crystal  space group  case  method  result
Mg2LaAs2  -  (10-11) thin film, about 10 Å thick (on the ordered crystal's own axes), with P for the outermost As  PBEsol  density of states within about 0.2 eV of the Fermi energy 0.467 states/eV per atom
UCu2Ge2  I4/mmm  (100) surface, 7.9 Å film  optB86b-vdW  net magnetic moment μ 0.32 Bohr magnetons per atom